Computed values

We ran r2SCAN meta-GGA on ordered La-for-Cu substitution (1 per 16 Cu sites) in copper in Fm3̄m (neutral Im-3m Cu₁₅La cell, [110] uniaxial tensile loading, all other stresses relaxed to zero) (remark: so low a stress is rough, and there may be a later peak) and found that its σ_true (tension, ε = 1%) is 0.58 GPa, its σ_true (tension, ε = 2.5%) is 1.16 GPa, its σ_true (tension, ε = 3.8%) is 1.44 GPa, its σ_true (tension, ε = 4.4%) is 1.49 GPa, its σ_true (tension, ε = 5%) is 1.48 GPa and its σ_true (tension, ε = 5.6%) is 1.47 GPa. When Ru in Fm-3m (under a constant hydrostatic pressure of 8 GPa, in tension along [100], other stresses relaxed, stress and strain counted from the hydrostatic state) is calculated with r2SCAN meta-GGA (remark: past the first instability in r2SCAN), the σ_true (tension, ε = 10%) is 33.9 GPa, the σ_true (tension, ε = 12.5%) is 40.7 GPa, the σ_true (tension, ε = 15%) is 46.4 GPa, the σ_true (tension, ε = 17.5%) is 50.5 GPa, the σ_true (tension, ε = 20%) is 53.1 GPa and the σ_true (tension, ε = 22.5%) is 54.3 GPa. We ran DFT (PBEsol) on tetragonal titanium(IV) oxide in P4₂/mnm (rutile type, tensile loading in the [110] direction, transverse and shear stresses relaxed) (remark: past the first instability in r2SCAN) and found that its σ_true (tension, ε = 13.8%) is 28.9 GPa, its σ_true (tension, ε = 15%) is 28.8 GPa, its σ_true (tension, ε = 17.5%) is 28.5 GPa and its σ_true (tension, ε = 20%) is 27.4 GPa. We ran DFT (PBEsol) on an ordered alloy with Ga on 1 of 16 W sites in W in Im-3m (neutral W15Ga cell of symmetry Pm-3m, in tension along [100], other stresses relaxed) and found that its σ_true (tension, ε = 1%) is 3.68 GPa, its σ_true (tension, ε = 2.5%) is 8.67 GPa, its σ_true (tension, ε = 5%) is 15.7 GPa, its σ_true (tension, ε = 7.5%) is 20.6 GPa, its σ_true (tension, ε = 10%) is 23.1 GPa and its σ_true (tension, ε = 12.5%) is 24.0 GPa. When ordered Te-for-P substitution (1 per 8 P sites) in indium monophosphide in F4̄3m (electrically neutral F4̄3m cell of In₈P₇Te, tensile test along [111], fully relaxed apart from the imposed strain) is calculated with r2SCAN meta-GGA, the σ_true (tension, ε = 15%) is 9.55 GPa, the σ_true (tension, ε = 16.7%) is 9.76 GPa, the σ_true (tension, ε = 17.5%) is 9.76 GPa, the σ_true (tension, ε = 18.8%) is 9.46 GPa and the σ_true (tension, ε = 20%) is 8.60 GPa. When ordered C-for-N substitution (1 per 8 N sites) in aluminium nitride in P6₃mc (wurtzite structure, neutral Al₈N₇C supercell, space group Cm, uniaxial tension along [0001], all other stress components relaxed) is calculated with r2SCAN meta-GGA (remark: the structure may change to another form before the highest stress; the cell distorts with no load, and only one orientation of that was followed), the σ_true (tension, ε = 18.4%) is 39.0 GPa. When tetragonal silicon(IV) oxide in P4₁2₁2 (low cristobalite, [110] uniaxial tensile loading, transverse and shear stresses relaxed) is calculated with DFT (PBEsol) (remark: past the first instability in r2SCAN), the σ_true (tension, ε = 7.5%) is 4.20 GPa, the σ_true (tension, ε = 10%) is 5.73 GPa, the σ_true (tension, ε = 12.5%) is 7.48 GPa, the σ_true (tension, ε = 15%) is 9.96 GPa, the σ_true (tension, ε = 15.6%) is 10.8 GPa and the σ_true (tension, ε = 16.2%) is 11.5 GPa.